Calculated properties

Task: estimate the rev-vdW-DF2 result for the reaction cyclo[C(C(C)(CH2))CHCHC(CO)CHCH]* → cyclo[C(CC)CHCHC(CO)CHCH]* + CH2* on Ru(10-11).
Answer: transition-state C–C bond length for the bond being broken 2.04 Å, ν‡ (magnitude of the imaginary frequency, fixed slab) 430 cm-1, transition-state net Bader charge of the adsorbate -1.92 e and ZPE correction to Ea,fwd -0.13 eV